DFT results

r2SCAN gives MgPd14Al (P4/mmm) a ⟨V_Bader⟩(Mg) of 5.2 Å³, a ⟨V_Bader⟩(Pd) of 16.1 Å³ and a ⟨V_Bader⟩(Al) of 6.9 Å³. r2SCAN shifted to the HSE06 gap gives monoclinic NpCeNa2N4 (P2/m) a 589 nm index of refraction with vibration direction approximately normal to (100) of 2.37, a refractive index nb at 589 nm of 3.05 and a refractive index at 5° from [001] at a wavelength of 589 nm of 3.20.